tetragonal HfNi<sub>2</sub>ZnSb<sub>2</sub> [I-42d, no. 122]
functional: r2SCAN meta-GGA
imaginary part of the interband dielectric function at 0.5 eV: 3.0
imaginary part of the interband dielectric function at 0.75 eV: 8.1
imaginary part of the interband dielectric function at 1 eV: 10
imaginary part of the interband dielectric function at 1.25 eV: 15
imaginary part of the interband dielectric function at 1.5 eV: 18
imaginary part of the interband dielectric function at 2 eV: 17

orthorhombic Sr<sub>3</sub>Cu<sub>4</sub>Ga<sub>4</sub> [Immm, no. 71]
functional: r2SCAN meta-GGA
cell volume per atom: 21.6 A^3/atom